{"formula": "3C-silicon carbide", "case": "(110) surface, 4.6 Å layer with hydrogen surface passivation", "xc": "DFT-PBE", "electron affinity [eV]": 2.52}
{"formula": "SnGe2N4", "sg": "Imma", "case": "neutral vacant N site (VN) (next to 3 Ge and 1 Sn), simulation box of 28 atoms", "xc": "DFT-PBE", "mean outward shift of the defect site's first shell of neighbours [Å]": 0.013, "largest shift of a host atom [Å]": 0.134}
{"formula": "BiSbSeTe2", "sg": "R3m", "xc": "PET-MAD-S 1.6+D3(BJ) (machine-learned potential)", "volume [Å³ per atom]": 31.7}
{"formula": "AlPtMo6", "sg": "Pm-3", "case": "Zn on the Al site (ZnAl), 1/4 substitution", "xc": "PET-OMAD-S (machine-learned potential)", "substitution energy [eV]": 1.12}
{"formula": "rhombohedral AlBiO3", "case": "Sn on the Bi site (SnBi), 1/8 substitution", "xc": "DFT (LDA)", "net spin moment of the cell [μB]": 1, "largest spin moment on one atom [μB]": 0.530}
{"formula": "TiHf3C2N2", "sg": "P4mm", "case": "neutral C-on-N antisite (CN) (next to 5 Hf and 1 Ti), 32-atom supercell, elemental reference states", "xc": "PET-OMAD-S (machine-learned potential)", "defect formation energy [eV]": 1.87}
{"formula": "β-tin(IV) nitride", "case": "(10-10) surface, film thickness 7.6 Å", "xc": "MACE-MPA-0 (machine-learned potential)", "surface energy [J/m²]": 1.13}
{"formula": "PtPdSc2Sb2", "sg": "P-4m2", "xc": "PW91", "remark": "doubtful: it includes the strain energy of another functional's geometry", "energy of mixing from ScPdSb and ScPtSb in the F-43m structure [meV/atom]": 1.729}